Calculated properties

Compound, Symmetry, System, Functional, Remark, Result
Hf₁₅TiIr₈, R-3m, -, DFT-PBEsol, -, density of states within about 0.4 eV of the Fermi level 0.926 states/eV per atom
SrGaP, Pnma, "Cl substituting for P, 1 in 8", DFT (r2SCAN), -, substitution energy -0.56 eV
GaAl₂N₃(10-10) slab, P31m, 9.4 Å film, DFT-PBEsol, -, electron affinity 3.33 eV
Sr2Pd4P3, I-4m2, "(100) surface, 6.3 Å film", HISS, -, density of states within about 0.2 eV of the Fermi level 0.307 states/eV per atom
GdSiO, C2/m, "neutral missing Si atom, 24-atom cell", DFT (r2SCAN), doubtful, net spin moment of the cell 0.625 μB; largest spin moment on one atom 6.916 μB
Sc₃PtGa₂Al₃, P-62m, "neutral Sc-on-Al antisite defect, 27-atom cell", DFT (r2SCAN), "doubtful: the average over energy may be far from the value at the Fermi level itself, and can even change the other way", density of states within about 0.4 eV of the Fermi level 0.319 states/eV per atom
Mg4CdZnSe6, P2/m, "neutral Se vacancy (site 4 of 4), 24-atom cell, from the pure elements", optB86b-vdW, doubtful: it includes the strain energy of another functional's geometry, formation energy 3.69 eV
hexagonal gallium sesquisulfide, P6₁, "Cu at the Ga position (site 1 of 2), 1 in 12", hybrid DFT (HSE06), -, substitution energy 2.17 eV
Co2Pt, I4/mmm, "(110) surface, 9.3 Å film", DFT-PBEsol, -, work function 5.12 eV
Sc₄RhZnGa₂, R-3m, "neutral missing Ga atom, 32-atom cell", r²SCAN-L, -, density of states within about 0.4 eV of the Fermi level 0.605 states/eV per atom
Li2O, Fm-3m, "(110) surface, 4.9 Å film", hybrid DFT (HSE06), -, electron affinity 1.34 eV
Ru₅Co₃Ge₂Si₆, P4mm, -, DFT (r2SCAN), doubtful, bulk modulus 242 GPa
Cr₄Ni, Fmmm, -, DFT (r2SCAN), "doubtful: a missing or small moment may come from starting with too little spin, or none", formation energy 0.26 eV/atom
Co2PdNi, I-4m2, -, PET-OMat-S (machine-learned potential), -, elastic constant C44 114.4 GPa; Poisson's ratio (Hill average) 0.292; longitudinal speed of sound in a polycrystal 5.233 km/s; transverse speed of sound in a polycrystal 2.835 km/s; elastic Debye temperature 410.7 K
silver(II) sulfate, P-1, "neutral O self-interstitial, 36-atom cell", r²SCAN+D3(BJ), -, density of states within about 0.4 eV of the Fermi level 0.301 states/eV per atom
Cd₄HgS₄Se, Imm2, -, TM, -, electron effective mass 0.09 m_e
tetragonal lanthanum vanadate, -, "Na at the La position, 1 in 6", DFT-PBEsol, -, substitution energy 10.07 eV
InGa₃Al₄Se₈, P3m1, "neutral Ga-on-Se antisite defect (site 5 of 8), 48-atom cell", HSE06+D3(BJ), -, calculated widest gap near the Fermi level 0.507 eV; calculated gap between filled and empty levels 0.000 eV; net spin moment of the cell 1 μB; largest spin moment on one atom 0.168 μB
CdZnSn₂As₄, I-4, "neutral missing Zn atom, 40-atom cell", DFT (r2SCAN), -, mean outward shift of the defect site's first shell of neighbours -0.225 Å; largest shift of a host atom 0.236 Å
Ta₃Nb₃Pt₂, R32, -, DFT-PBEsol, -, bulk modulus 232 GPa
Rh₅Ge₂Si, Pbam, "In at the Si position, 1 in 4", hybrid DFT (HSE06), -, density of states within about 0.4 eV of the Fermi level 0.382 states/eV per atom
ScTiSi, P4/nmm, -, r²SCAN+rVV10, -, density of states within about 0.2 eV of the Fermi level 0.775 states/eV per atom
Ti₄GeC₂P, P-6m2, -, vdW-DF3-opt2, -, density of states within about 0.4 eV of the Fermi level 0.420 states/eV per atom
Mg2PtSn, P63/mmc, "(0001) surface, 16.9 Å film", DFT (LDA), doubtful, density of states within about 0.2 eV of the Fermi level 0.310 states/eV per atom